{"formula": "glassy Al0.66Y0.34O1.5", "xc": "r²SCAN+rVV10", "remark": "a learned potential made the glass; this method failed its lab check; its conductivities tend to be low", "thermal conductivity (Allen-Feldman, 600 K) [W m-1 K-1]": 1.27}
{"formula": "amorphous Y39Si33Al28 oxide", "xc": "r²SCAN+rVV10", "remark": "a learned potential made the glass; this method failed its lab check; its conductivities tend to be low", "thermal conductivity (Allen-Feldman, 600 K) [W m-1 K-1]": 0.985}
{"formula": "glassy Hf0.77Nb0.23O2.115", "xc": "r²SCAN+rVV10", "remark": "a learned potential made the glass; this method failed its lab check; its conductivities tend to be low", "thermal conductivity (Allen-Feldman, 100 K) [W m-1 K-1]": 0.393, "thermal conductivity (Allen-Feldman, 150 K) [W m-1 K-1]": 0.545, "thermal conductivity (Allen-Feldman, 200 K) [W m-1 K-1]": 0.663, "thermal conductivity (Allen-Feldman, 250 K) [W m-1 K-1]": 0.752, "thermal conductivity (Allen-Feldman, 400 K) [W m-1 K-1]": 0.899, "thermal conductivity (Allen-Feldman, 500 K) [W m-1 K-1]": 0.946}
{"formula": "amorphous Sn79Ga13In8 oxide", "xc": "r²SCAN+rVV10", "remark": "a learned potential made the glass; this method failed its lab check; its conductivities tend to be low", "thermal conductivity (Allen-Feldman, 100 K) [W m-1 K-1]": 0.446, "thermal conductivity (Allen-Feldman, 150 K) [W m-1 K-1]": 0.603, "thermal conductivity (Allen-Feldman, 200 K) [W m-1 K-1]": 0.714, "thermal conductivity (Allen-Feldman, 250 K) [W m-1 K-1]": 0.792, "thermal conductivity (Allen-Feldman, 400 K) [W m-1 K-1]": 0.916, "thermal conductivity (Allen-Feldman, 500 K) [W m-1 K-1]": 0.954}